Task: estimate the HSE result for InAl3Ga3P4Sb3 (Cm, monoclinic).
Answer: frequency of the highest optical mode at Γ in the computed cell 428.8 cm^-1 and mixing enthalpy with respect to Cm InGa6P4Sb3 and Cm InAl6P4Sb3 1.294 meV/atom

Q: What does MACE-MPA-0 (machine-learned potential) give for Nb2VWAl2 (C2/m)?
A: The frequency of the highest optical mode at Γ in the computed cell is 435.0 cm^-1 and the mixing enthalpy with respect to Imma NbVAl and Imma NbWAl is -6.050 meV/atom.

Task: estimate the GGA-PBEsol result for HfZrO4 (I41/a).
Answer: frequency of the highest optical mode at Γ in the computed cell 699.5 cm^-1 and mixing enthalpy with respect to P42/nmc HfO2 and P42/nmc ZrO2 0.761 meV/atom

Q: What does PET-OMAD-S (machine-learned potential) give for SbSe5 (P2/m)?
A: The frequency of the highest optical mode at Γ in the computed cell is 200.2 cm^-1.

Task: estimate the r²SCAN result for ZnHgIn2F10 (P-1).
Answer: frequency of the highest optical mode at Γ in the computed cell 571.0 cm^-1

Q: What does SevenNet-l3i5 (machine-learned potential) give for Y2SeSTe (Imm2)?
A: The frequency of the highest optical mode at Γ in the computed cell is 235.0 cm^-1 and the mixing enthalpy with respect to Immm Y2Se2Te and Immm Y2S2Te is 12.11 meV/atom.

Task: estimate the rVV10 result for B3PN2 (Cmcm, orthorhombic).
Answer: frequency of the highest optical mode at Γ in the computed cell 1177 cm^-1

Task: estimate the r2SCAN+D3(BJ)-ATM result for BaBiAsB2O7 (R3).
Answer: frequency of the highest optical mode at Γ in the computed cell 1116 cm^-1

Q: What does GGA-PBEsol give for Li2SnGeSe4 (Cm, monoclinic)?
A: The frequency of the highest optical mode at Γ in the computed cell is 368.7 cm^-1.

Q: What does vdW-DF2 give for Cd4SeSPo2 (I-4, tetragonal)?
A: The frequency of the highest optical mode at Γ in the computed cell is 214.8 cm^-1 and the mixing enthalpy with respect to I-42d Cd2SPo and I-42d Cd2SePo is 0.582 meV/atom.

Q: What does PET-MAD-S 1.6 (machine-learned potential) give for Fr2Na3I3Cl2 (Cm)?
A: The frequency of the highest optical mode at Γ in the computed cell is 201.3 cm^-1 and the mixing enthalpy with respect to C2/m Fr2Na3I5 and C2/m Fr2Na3Cl5 is 16.05 meV/atom.

Task: estimate the r²SCAN result for LiVCoAl (F-43m, cubic).
Answer: frequency of the highest optical mode at Γ in the computed cell 544.1 cm^-1

Q: What does HSE give for In2GaAlSb4 (I-4)?
A: The frequency of the highest optical mode at Γ in the computed cell is 311.9 cm^-1.

Q: What does GGA-PBEsol give for ZnCdSi2Ge2O10 (C2, monoclinic)?
A: The frequency of the highest optical mode at Γ in the computed cell is 900.7 cm^-1.

Q: What does HSE give for GaSbTa2O8 (P2, monoclinic)?
A: The frequency of the highest optical mode at Γ in the computed cell is 862.4 cm^-1.

Task: estimate the SevenNet-l3i5+D3(BJ) (machine-learned potential) result for ZrVBr6 (P-31m, trigonal) (at a pressure of 4.5 GPa).
Answer: frequency of the highest optical mode at Γ in the computed cell 298.6 cm^-1

Task: estimate the r²SCAN result for hafnium(IV) oxide (Pa-3, cubic) (same cell size and shape as PtO2).
Answer: frequency of the highest optical mode at Γ in the computed cell 839.8 cm^-1

Task: estimate the GGA-PBEsol result for cadmium(II) telluride (Cm, monoclinic).
Answer: frequency of the highest optical mode at Γ in the computed cell 151.6 cm^-1

Q: What does GGA-PBEsol give for Na2LiSb (Fm-3m, cubic)?
A: The frequency of the highest optical mode at Γ in the computed cell is 218.4 cm^-1.

Task: estimate the SevenNet-0+D3(BJ) (machine-learned potential) result for Cs2O8IBr (I-4m2, tetragonal).
Answer: frequency of the highest optical mode at Γ in the computed cell 794.7 cm^-1

Task: estimate the MACE-MPA-0 (machine-learned potential) result for MoGaSb (I4mm).
Answer: frequency of the highest optical mode at Γ in the computed cell 188.0 cm^-1

Task: estimate the N12 result for In5As2PSO2 (Pmm2, orthorhombic).
Answer: frequency of the highest optical mode at Γ in the computed cell 504.8 cm^-1

Q: What does BEEF-vdW give for ordered ZnS0.75Te0.25 (Pmm2, orthorhombic) (remark: doubtful: it relaxed to a cell whose proportions differ from the given one's by over 8%)?
A: The frequency of the highest optical mode at Γ in the computed cell is 297.3 cm^-1.

Q: What does r²SCAN give for CaCdH2O2F2 (Pm)?
A: The frequency of the highest optical mode at Γ in the computed cell is 3606 cm^-1 and the mixing enthalpy with respect to Pmn21 CaHOF and Pmn21 CdHOF is -0.166 meV/atom.

Task: estimate the r²SCAN result for LiAgAl2Se3Te (P1, triclinic).
Answer: frequency of the highest optical mode at Γ in the computed cell 363.9 cm^-1 and mixing enthalpy with respect to C2 Li2Al2Se3Te and C2 Ag2Al2Se3Te -1.952 meV/atom

Q: What does GGA-PBEsol give for sodium azide (C2/m, monoclinic)?
A: The frequency of the highest optical mode at Γ in the computed cell is 2177 cm^-1.

Q: What does SevenNet-0 (machine-learned potential) give for Ba2Bi2O2TeS2 (C2/m, monoclinic)?
A: The frequency of the highest optical mode at Γ in the computed cell is 527.6 cm^-1.

Task: estimate the MACE-MPA-0 (machine-learned potential) result for KRbSr2Bi2 (P4mm).
Answer: frequency of the highest optical mode at Γ in the computed cell 127.7 cm^-1 and mixing enthalpy with respect to P4/nmm RbSrBi and P4/nmm KSrBi 2.091 meV/atom

Task: estimate the SevenNet-l3i5 (machine-learned potential) result for LuSeO3F (P2_1/m, monoclinic).
Answer: frequency of the highest optical mode at Γ in the computed cell 832.5 cm^-1

Q: What does r²SCAN give for In2PN (P-4m2, tetragonal)?
A: The frequency of the highest optical mode at Γ in the computed cell is 464.0 cm^-1 and the mixing enthalpy with respect to F-43m InP and F-43m InN is 156.1 meV/atom.

Q: What does PET-MAD-S 1.6 (machine-learned potential) give for ZrTiGeSi3 (C2, monoclinic)?
A: The frequency of the highest optical mode at Γ in the computed cell is 385.2 cm^-1.

Task: estimate the r²SCAN result for CsC4N3 (P-1, triclinic).
Answer: frequency of the highest optical mode at Γ in the computed cell 2283 cm^-1